DFT results

GGA-PBEsol run on D03 Fe3Ga (Fm-3m), Mo substituting for Ga, 1 in 8 finished: substitutional energy = 0.6 eV
HSE run on MgIrCuAl (F-43m, #216), substitutional Ru impurity at the Ir site, 1/8 substitution (remark: doubtful: it includes the strain energy of another functional's geometry) finished: substitutional energy = 0.7 eV
GGA-PBEsol run on Hf3Zn3N (Fd-3m, #227), substitutional Se impurity at the N site, 1/4 substitution finished: substitutional energy = 3.5 eV
r²SCAN run on zirconium(IV) pyrophosphate (ZrP2O7) (Pnnm, #58), substitutional Si impurity at the P site, 1/8 substitution finished: substitutional energy = 1.0 eV
GGA-PBEsol run on Na2H4NiSe2O10 (P-1, #2), substitutional Nb impurity at the Se site, 1/4 substitution (remark: doubtful: two programs disagree under PBEsol) finished: substitutional energy = -5.4 eV
HSE run on Ge6SSeTe4 (P3m1), P substituting for S, 1 in 4 (remark: doubtful: it includes the strain energy of another functional's geometry) finished: substitutional energy = 0.9 eV
GGA-PBEsol run on Li3VOF5 (P1), Cr substituting for V, 1 in 4 finished: substitutional energy = 2.0 eV
r²SCAN run on CdP2 (Pna21), B substituting for P (site 2 of 2), 1 in 16 finished: substitutional energy = 1.9 eV
optB88-vdW run on kesterite CZGeS, substitutional In impurity at the Cu site (site 1 of 2), 1/8 substitution finished: substitutional energy = 1.0 eV
LDA run on InGeO3 (P-31m, #162), substitutional Sn impurity at the Ge site, 1/6 substitution (remark: doubtful: it includes the strain energy of another functional's geometry) finished: substitutional energy = 0.5 eV
GGA-PBEsol run on ZrNi2Si2 (I4/mmm, #139), substitutional Pb impurity at the Ni site, 1/10 substitution finished: substitutional energy = 4.6 eV
GGA-PBEsol run on Be2Ge2PAs3 (C2, #5), substitutional Pb impurity at the Ge site, 1/8 substitution finished: substitutional energy = 1.1 eV